VW2Cr (P4/mmm) was studied in DFT-r2SCAN, where its imaginary part of the interband dielectric function at 0.5 eV equals 63, its imaginary part of the interband dielectric function at 0.75 eV equals 46, its imaginary part of the interband dielectric function at 1 eV equals 44, its imaginary part of the interband dielectric function at 1.25 eV equals 39, its imaginary part of the interband dielectric function at 1.5 eV equals 28 and its imaginary part of the interband dielectric function at 2 eV equals 28. Within r2SCAN+rVV10, Rb2PaSnSe4 (P2/m) is found to have an average QTAIM atomic volume of Rb of 28.8 Å^3, an average QTAIM atomic volume of Pa of 22.0 Å^3, an average QTAIM atomic volume of Sn of 24.3 Å^3 and an average QTAIM atomic volume of Se of 37.5 Å^3. Within DFT-r2SCAN, KMn(SeO4)2 (P-1) is found to have a dE_g/dP of -29.4 meV/GPa, a calculated volume deformation potential of the band gap aV of 0.78 eV, a calculated slope of the minimum direct gap vs. ln(V/V0) of 0.76 eV, a slope of ln(magnetic moment) vs. ln(volume) of 0.04 and a B of 26.6 GPa. Sc6P2OS3 (C2/m) was studied in DFT-r2SCAN, where its single-crystal elastic constant C46 equals -8.0 GPa. Within DFT-r2SCAN, Sr2Pt2Al3 (C2/m) (remark: metallic, and in good metals electrons carry most of the heat) is found to have a K/μ of 1.84, a speed of longitudinal sound waves of 4.33 km s⁻¹, a transverse acoustic velocity of 2.43 km s⁻¹, an average elastic wave velocity vm of 2.71 km s⁻¹, a characteristic Debye temperature Θ of 287 K and a κL,min of 0.65 W m⁻¹ K⁻¹. Within DFT-r2SCAN, Sc2MoB6 (P6/mmm) is found to have an imaginary part of the interband dielectric function at 0.5 eV of 44, an imaginary part of the interband dielectric function at 0.75 eV of 38, an imaginary part of the interband dielectric function at 1 eV of 34, an imaginary part of the interband dielectric function at 1.25 eV of 29, an imaginary part of the interband dielectric function at 1.5 eV of 24 and an imaginary part of the interband dielectric function at 2 eV of 19. C28H37N3O9 (P1) was studied in r2SCAN+rVV10 shifted to the HSE06 gap, where its n∞ equals 1.72, its ε∞ equals 2.94, its refractive index at a wavelength of 589 nm equals 1.76, its optical anisotropy Δn in the long-wavelength limit equals 0.258, its refractive-index anisotropy at 589 nm equals 0.298 and its Abbe no. equals 18. Within DFT-r2SCAN, Sc2Ir3ZnSi4 (P-4m2) is found to have a calculated bandgap energy of 0.00 eV.